First-principles data

CSe2 in Cmce, at 4 GPa | r2SCAN+rVV10 | electron effective mass: 0.63 m₀